Computed values

When phosgenite (lead carbonate chloride) is calculated with r²SCAN, the mean Bader atomic volume of lead is 21.9 Å^3, the mean Bader atomic volume of carbon is 3.3 Å^3, the mean Bader atomic volume of oxygen is 13.6 Å^3 and the mean Bader atomic volume of chlorine is 30.4 Å^3.

When titanous chloride (#15) is calculated with r²SCAN+U+rVV10, the mean Bader atomic volume of titanium is 9.5 Å^3 and the mean Bader atomic volume of chlorine is 28.9 Å^3.